DFT results

When a Bi_Ga center in D03 Fe3Ga (substitution level 1/8) is calculated with PET-OMat-S (machine-learned potential), the energy of substitution is 2.34 eV.
When a N_S center (site 5 of 6) in Cd3HgS6Zn2 in P3m1, #156 (substitution level 1/18) is calculated with DFT (PBEsol), the energy of substitution is 3.56 eV.
We ran PET-MAD-S 1.6 (machine-learned potential) on In substituting for Ga in Sr6RhGa2 in P31m (1 in 6) and found that its energy of substitution is -0.40 eV.
We ran HSE06 hybrid DFT on a Si_C center in C2La3N3Rh2 in I4/mmm, #139 (substitution level 1/10) (remark: doubtful: it includes the strain energy of another functional's geometry) and found that its energy of substitution is -2.29 eV.
We ran r²SCAN+rVV10 on an O_F center in F6InNaTi in P312, #149 (substitution level 1/18) (remark: doubtful: it relaxed to a cell whose proportions differ from the given one's by over 8%) and found that its energy of substitution is 2.01 eV.
We ran HSE06 hybrid DFT on Lu substituting for Sn in chalcopyrite ZnSnP2 in I-42d (1 in 10) (remark: doubtful: it includes the strain energy of another functional's geometry) and found that its energy of substitution is -0.45 eV.
We ran PET-OMat-S (machine-learned potential) on Zr substituting for Sc in LaSc2Ga2 in I4/mmm (1 in 10) and found that its energy of substitution is 0.26 eV.
We ran PET-MAD-S 1.6+D3(BJ) (machine-learned potential) on I substituting for Se (next to 4 Hg) in Hg2ZnSe3 in P3m1 (1 in 12) and found that its energy of substitution is -0.20 eV.
When Te substituting for Se (next to 3 Ag, 1 Bi and 2 Sb) in Ag2BiSbSe4 in Imma (1 in 16) is calculated with DFT (PBEsol), the energy of substitution is 0.30 eV.
We ran rVV10 on a Br_I center (site 2 of 3) in I7Ta3Te in P63mc, #186 (substitution level 1/28) and found that its energy of substitution is -0.48 eV.
We ran DFT (PBEsol) on a Nb_Zr center (next to 12 Zr) in MgZr3 in P4/mmm, #123 (substitution level 1/27) and found that its energy of substitution is 0.47 eV.
When an Au_Ru center in Al4Cu2Ir2Ru in C2, #5 (substitution level 1/4) is calculated with OFR2 (remark: doubtful: it includes the strain energy of another functional's geometry), the energy of substitution is 0.12 eV.